DFT results

r2SCAN+rVV10 gives orthorhombic BiF4 (Cmce) a total magnetic moment per atom of 0.00 μB/atom.
r2SCAN+rVV10 predicts that tetragonal CsScI4 (I-4) has a total magnetic moment per atom of 0.00 μB/atom.
r2SCAN predicts that inverse perovskite Sc3InN has a total magnetic moment per atom of 0.00 μB/atom.
r2SCAN predicts that orthorhombic Na2Ta2O5F2 (Ima2) has a total magnetic moment per atom of 0.00 μB/atom.
r2SCAN predicts that trigonal ScCuAsCl (P-3m1) has a total magnetic moment per atom of 0.00 μB/atom.
PBEsol predicts that hexagonal PtAu (P6_3/mmc) has a total magnetic moment per atom of 0.00 μB/atom.
vdW-DF3-opt2 predicts that orthorhombic K2NaInP2 (Ibam) has a total magnetic moment per atom of 0.00 μB/atom.
r2SCAN+rVV10 gives MnSbO4 (I41md) a total magnetic moment per atom of 0.67 μB/atom.